Computed values

Formula  Space group  Method  Remark  Energy of mixing from AuPO4 and AuAsO4 in the C2/c structure [meV/atom]
Au₂AsPO₈  #5  WC  doubtful: it relaxed to a cell whose proportions differ from the given one's by over 8%  5.203